DFT results

| Compound | Space group | System | Functional | Remark | Root-mean-square displacement of the atoms from their lattice sites [Å] | Largest principal strain against the perfect crystal at equal volume (in any cell, uncertain by up to 2 points) [%] |
|---|---|---|---|---|---|---|
| Al₄Ca | I4/mmm | chemical (antisite) disorder, chemical long-range order 0.00 on a scale from 0 for random to 1 for ordered | DFT (PBEsol) | the lattice partly rebuilt itself on relaxing; a cell changed shape, which a film might not allow | 1.52 | 29.9 |